[DFT-HSE06] gallium(III) nitride, Li at the Ga position, charge +1, spin 3/2, about Cs symmetry, nucleus: Ga with 4 N at 1.92 to 1.96 Å, 3.84 Å from the atom with the most spin, mean of 3 alike (remark: a lower, rearranged state exists; the ground state is unsure; the isotropic part lacks core polarization): gallium-69 hyperfine parameter along the principal axis of weakest coupling = -11.0 MHz, gallium-69 hyperfine parameter along the principal axis of second-strongest coupling = -12.7 MHz, principal value of A(⁶⁹Ga) with the greatest magnitude = -13.0 MHz
[DFT-HSE06] InGaZnO4 [P2/m], Si on Ga's site next to a vacancy of Ga, Ga and Zn ordered in rows, charge -1, spin 1/2, about C1 symmetry, nucleus: Ga with 5 O at 1.85 to 2.20 Å, 1.89 Å from the atom with the most spin (remark: this charge is never the stable one; the isotropic part lacks core polarization): gallium-69 hyperfine parameter along the principal axis of weakest coupling = -89.6 MHz, gallium-69 hyperfine parameter along the principal axis of second-strongest coupling = -90.9 MHz, principal value of A(⁶⁹Ga) with the greatest magnitude = -92.8 MHz
[DFT-HSE06] beta-Ga2O3 [C2/m], Ge on Ga's site next to a vacancy of Ga, charge 0, spin 1, on the Ga site with 4 O at a mean 1.84 Å and the Ga site with 4 O at a mean 1.84 Å, about C2h symmetry, nucleus: Ga with 6 O at 1.92 to 2.08 Å, 1.98 Å from the atom with the most spin, mean of 4 alike (remark: the isotropic part lacks core polarization): gallium-69 hyperfine parameter along the principal axis of weakest coupling = -42.4 MHz, gallium-69 hyperfine parameter along the principal axis of second-strongest coupling = -42.7 MHz, principal value of A(⁶⁹Ga) with the greatest magnitude = -43.3 MHz
[DFT-HSE06] zinc-blende GaAs [F-43m], interstitial As, charge 0, spin 1/2, about Cs symmetry, nucleus: Ga with 5 As at 2.44 to 2.72 Å, 2.72 Å from the atom with the most spin, mean of 2 alike (remark: the isotropic part lacks core polarization): gallium-69 hyperfine parameter along the principal axis of weakest coupling = -81.8 MHz, gallium-69 hyperfine parameter along the principal axis of second-strongest coupling = -82.8 MHz, principal value of A(⁶⁹Ga) with the greatest magnitude = -93.0 MHz
[DFT-HSE06] gallium(III) phosphide, gallium–phosphorus divacancy, charge -3, spin 1/2, about Cs symmetry, nucleus: Ga with 3 P at 2.42 to 2.53 Å and 1 Ga at 2.82 Å, 3.46 Å from the atom with the most spin, mean of 2 alike (remark: the isotropic part lacks core polarization): gallium-69 hyperfine parameter along the principal axis of weakest coupling = 243 MHz, gallium-69 hyperfine parameter along the principal axis of second-strongest coupling = 253 MHz, principal value of A(⁶⁹Ga) with the greatest magnitude = 280 MHz
[DFT-HSE06] alpha-quartz SiO2 [P3221], Ga on Si's site next to N on O's site, charge 0, spin 1, about C1 symmetry, nucleus: Ga with 3 O at 1.76 to 1.77 Å and 1 N at 2.00 Å, part of the defect, 2.0 Å from the atom with the most spin (remark: the isotropic part lacks core polarization): gallium-69 hyperfine parameter along the principal axis of weakest coupling = -43.3 MHz, gallium-69 hyperfine parameter along the principal axis of second-strongest coupling = -46.1 MHz, principal value of A(⁶⁹Ga) with the greatest magnitude = -47.2 MHz